Computed values

r²SCAN+rVV10//rev-vdW-DF2 run on reaction chd* → cyclo[CH2CHCHCHCHCH]* + H* on Ru(0001) precovered with 1.9 chd per nm², 1.59 nm² cell, chd: 1,3-cyclohexadiene (remark: the same calculation in rev-vdW-DF2 missed its lab check on clean surfaces' barriers; any barrier to entering the layer is left out) finished: energy of the transition state relative to the gas-phase reactant = -2.15 eV
r²SCAN+rVV10//rev-vdW-DF2 run on CH₃OH(ads) → CH₃O(ads) + H(ads) on Mo(110) at a (CH₃)₃CN precoverage of 2.9 nm⁻², periodic surface cell of 1.75 square nanometres (remark: the same calculation in rev-vdW-DF2 missed its lab check on clean surfaces' barriers; any barrier to entering the layer is left out) finished: energy of the transition state relative to the gas-phase reactant = -0.33 eV
optB88-vdW//rev-vdW-DF2 run on the reaction HCHO* → CH2* + O* on Rh(111) precovered with 3.0 CH2CHCH2 per nm², 1.01 nm² cell (remark: the same calculation in rev-vdW-DF2 missed its lab check on clean surfaces' barriers; any barrier to entering the layer is left out) finished: energy of the transition state relative to the gas-phase reactant = -0.01 eV